Simulation summary

Within PBE, a neutral O interstitial in WN [P63mc] (36-atom cell) is found to have a maximum host-atom displacement of 1.697 Å.